Calculated properties

With DFT-LDA, we obtain for the (11-20) surface of Ba2N [R-3m] (3.9 Å film) (remark: doubtful) a density of states within about 0.2 eV of the Fermi energy of 0.269 states/eV per atom. Calculations on the elemental bismuth-I (112̄0) surface (11.3 Å thin film) with DFT (PBE) (remark: doubtful) yield a density of states within about 0.2 eV of the Fermi energy of 0.108 states/eV per atom. Calculations on a (10-10) film of SnCu (about 7 Å thick, with Au for the outermost Sn) with DFT (PBEsol) (remark: doubtful) yield a density of states within about 0.2 eV of the Fermi energy of 0.418 states/eV per atom. With BLYP, we obtain for NaTl-type LiCd [Fd-3m] a density of states within about 0.2 eV of the Fermi energy of 0.328 states/eV per atom and a ⟨vF⟩ of 10.27 10⁵ m/s. With r2SCAN meta-GGA, we obtain for the Au₃In (100) surface [Pmmn] (9.4 Å thin film) a density of states within about 0.2 eV of the Fermi energy of 0.386 states/eV per atom. Calculations on the CoNiAs₂ (112̄0) surface [P3̄m1] (5.4 Å thin film) with optB86b-vdW yield a density of states within about 0.2 eV of the Fermi energy of 0.798 states/eV per atom. Calculations on the (10-10) surface of Be2Cr [P63/mmc] (3.6 Å film) with DFT-LDA (remark: doubtful) yield a density of states within about 0.2 eV of the Fermi energy of 0.719 states/eV per atom. With DFT (PBE), we obtain for IrCo2Ni [Pmmm] (remark: not the ground state) a density of states within about 0.2 eV of the Fermi energy of 1.560 states/eV per atom, a ⟨vF⟩ of 2.365 10⁵ m/s, a spin polarisation of the electronic states near the Fermi level of -27.11 % and a highest spin moment of any atom of 1.550 Bohr magnetons. Calculations on the beta-diplatinum silicide (101̄0) surface (11.2 Å thin film) with DFT (PBEsol) yield a density of states within about 0.2 eV of the Fermi energy of 0.269 states/eV per atom. Calculations on the face-centered cubic palladium (001) surface (5.8 Å thin film) with DFT (PBEsol) yield a density of states within about 0.2 eV of the Fermi energy of 2.236 states/eV per atom. With DFT (PBEsol), we obtain for the AgRu (112̄0) surface [P6̄m2] (8.1 Å thin film) a density of states within about 0.2 eV of the Fermi energy of 1.029 states/eV per atom. With DFT (PBE), we obtain for the (001) surface of MnP-type PtGe [Pnma] (12.2 Å film) a density of states within about 0.2 eV of the Fermi energy of 0.376 states/eV per atom.